Within DFT (PBEsol), TaPt2Ag (P4/mmm) (remark: without LO-TO splitting) is found to have a highest phonon wavenumber at q = 0 (without LO–TO splitting) of 190 cm-1.
Zn2Mg2SeTe3 (R3m) was studied in r2SCAN meta-GGA (remark: without LO-TO splitting), where its highest phonon wavenumber at q = 0 (without LO–TO splitting) equals 292 cm-1.
GaSb2BAs4 (P3m1) (using the GaAl2BAs4 cell parameters) was studied in PET-OMAD-S (machine-learned potential) (remark: without LO-TO splitting), where its highest phonon wavenumber at q = 0 (without LO–TO splitting) equals 605 cm-1.
Within DFT (PBEsol), Ca4As2HBr (R-3m) (remark: without LO-TO splitting) is found to have a highest phonon wavenumber at q = 0 (without LO–TO splitting) of 664 cm-1.